Simulation summary

When CaCrSiO5 (C2/c) is calculated with r2SCAN+U, the nearest-neighbour Si–O distance is 1.63 Å, the nearest-neighbour Cr–O distance is 1.79 Å and the nearest-neighbour Ca–O distance is 2.35 Å.
We ran r2SCAN+rVV10 on C4H14ClErO9 (No. 15) and found that its nearest-neighbour H–O distance is 0.98 Å, its nearest-neighbour H–C distance is 1.09 Å, its nearest-neighbour C–O distance is 1.26 Å, its nearest-neighbour H–Cl distance is 2.12 Å and its nearest-neighbour Er–O distance is 2.26 Å.